First-principles data

r²SCAN on HSE06 geometries run on AlN, carbon on the nitrogen site neighboring carbon on the nitrogen site, spin-1/2 center with charge +3, near-Cs symmetry finished: net spin magnetization summed over all Al sites = 0.25 electrons, net spin magnetization summed over all C sites = 0.62 electrons, net spin magnetization summed over all N sites = 0.14 electrons
PBEsol on HSE06 geometries run on α-Al2O3, vanadium on the aluminum site, q = -1, S = 3/2, approximately C3 symmetry finished: net spin magnetization summed over all Al sites = 0.07 electrons, net spin magnetization summed over all O sites = 0.36 electrons, net spin magnetization summed over all V sites = 2.57 electrons